Simulation summary

With r2SCAN shifted to the HSE06 gap, we obtain for monoclinic SrMgSi₂O₆ [#15] a n∞ of 1.59, an electronic dielectric constant of 2.52, a refractive index at a wavelength of 589 nm of 1.60, a Δn(λ → ∞) of 0.030, a birefringence at 589 nm of 0.031 and an Abbe coefficient of 71.
Calculations on orthorhombic AgNO₂ [#44] with r2SCAN+rVV10 shifted to the HSE06 gap yield a n∞ of 2.00, an electronic dielectric constant of 4.00, a refractive index at a wavelength of 589 nm of 2.09, a Δn(λ → ∞) of 0.524, a birefringence at 589 nm of 0.629 and an Abbe coefficient of 13.
With r2SCAN+rVV10 shifted to the HSE06 gap, we obtain for Tl2CaO2 [R-3m] a n∞ of 2.61, an electronic dielectric constant of 6.83, a refractive index at a wavelength of 589 nm of 2.93, a Δn(λ → ∞) of 0.114, a birefringence at 589 nm of 0.193 and a direct absorption onset at α = 1 μm⁻¹ of 2.44 eV.
Calculations on rhombohedral BaZrO₃ [#167] with r2SCAN shifted to the HSE06 gap yield a n∞ of 2.04, an electronic dielectric constant of 4.16, a refractive index at a wavelength of 589 nm of 2.08, an Abbe coefficient of 36, a direct absorption onset at α = 1 μm⁻¹ of 4.96 eV and a calculated absorption edge offset above Eg of 0.26 eV. Experiment gives BaZrO3 (Pm-3m) an electronic permittivity of 4.
With r2SCAN+rVV10 shifted to the HSE06 gap, we obtain for triclinic C₂₈H₂₀Cl₆N₄ [#2] a n∞ of 2.02, an electronic dielectric constant of 4.10, a refractive index at a wavelength of 589 nm of 2.47, a Δn(λ → ∞) of 0.862, a birefringence at 589 nm of 1.746 and a direct absorption onset at α = 1 μm⁻¹ of 2.31 eV.
With r2SCAN shifted to the HSE06 gap + spin-orbit coupling, we obtain for orthorhombic YbB₄O₇ [#31] a n∞ of 1.73, an electronic dielectric constant of 3.01, a refractive index at a wavelength of 589 nm of 1.75, a Δn(λ → ∞) of 0.006, a birefringence at 589 nm of 0.007 and an Abbe coefficient of 67.
Calculations on orthorhombic ZrSn₃F₁₀ [#63] with r2SCAN shifted to the HSE06 gap yield a n∞ of 1.79, an electronic dielectric constant of 3.21, a refractive index at a wavelength of 589 nm of 1.83, a Δn(λ → ∞) of 0.054, a birefringence at 589 nm of 0.056 and an Abbe coefficient of 30.
Calculations on orthorhombic LiSr₂BiS₄ [#74] with r2SCAN shifted to the HSE06 gap yield a n∞ of 2.51, an electronic dielectric constant of 6.32, a refractive index at a wavelength of 589 nm of 2.72, a Δn(λ → ∞) of 0.098, a birefringence at 589 nm of 0.140 and a direct absorption onset at α = 1 μm⁻¹ of 2.78 eV.
Calculations on rhombohedral Na₂LiBiCl₆ [#146] with r2SCAN shifted to the HSE06 gap + spin-orbit coupling yield a n∞ of 1.89, an electronic dielectric constant of 3.55, a refractive index at a wavelength of 589 nm of 1.96, a Δn(λ → ∞) of 0.004, a birefringence at 589 nm of 0.003 and an Abbe coefficient of 15.
Calculations on tetragonal Ag₂InAlSe₄ [#82] with r2SCAN+rVV10 shifted to the HSE06 gap yield a n∞ of 2.57, an electronic dielectric constant of 6.61, a refractive index at a wavelength of 589 nm of 2.85, a Δn(λ → ∞) of 0.033, a birefringence at 589 nm of 0.091 and a direct absorption onset at α = 1 μm⁻¹ of 1.74 eV.
Calculations on triclinic NbBr₅ [#2] with r2SCAN+rVV10 shifted to the HSE06 gap yield a n∞ of 2.39, an electronic dielectric constant of 5.73, a refractive index at a wavelength of 589 nm of 2.77, a Δn(λ → ∞) of 0.251, a birefringence at 589 nm of 0.473 and a direct absorption onset at α = 1 μm⁻¹ of 2.54 eV.
Calculations on Na2CdIrCl8 [P2/m] with r2SCAN+rVV10 shifted to the HSE06 gap yield a n∞ of 2.06, an electronic dielectric constant of 4.26, a refractive index at a wavelength of 589 nm of 1.78, a Δn(λ → ∞) of 0.191, a birefringence at 589 nm of 0.555 and a direct absorption onset at α = 1 μm⁻¹ of 1.36 eV.
Calculations on cubic Rb₆CdF₈ [#225] with r2SCAN shifted to the HSE06 gap yield a n∞ of 1.42, an electronic dielectric constant of 2.01, a refractive index at a wavelength of 589 nm of 1.42, an Abbe coefficient of 85, a direct absorption onset at α = 1 μm⁻¹ of 7.10 eV and a calculated absorption edge offset above Eg of 0.63 eV.
With r2SCAN shifted to the HSE06 gap, we obtain for coulsellite (Na₃CaMg₃AlF₁₄) a n∞ of 1.37, an electronic dielectric constant of 1.87, a refractive index at a wavelength of 589 nm of 1.37, a Δn(λ → ∞) of 0.007, a birefringence at 589 nm of 0.007 and an Abbe coefficient of 120.
Calculations on RbMnO2 [P-1] with r2SCAN+U shifted to the HSE06 gap yield a n∞ of 1.85, an electronic dielectric constant of 3.42, a refractive index at a wavelength of 589 nm of 1.90, a Δn(λ → ∞) of 0.274, a birefringence at 589 nm of 0.315 and an Abbe coefficient of 22.
With r2SCAN shifted to the HSE06 gap, we obtain for monoclinic Sr₂SiO₄ [#11] a n∞ of 1.72, an electronic dielectric constant of 2.97, a refractive index at a wavelength of 589 nm of 1.74, a Δn(λ → ∞) of 0.022, a birefringence at 589 nm of 0.022 and an Abbe coefficient of 58. When Sr2SiO4 (phase not stated) is measured, the refractive index is 1.7275 (at 589 nm, least principal value).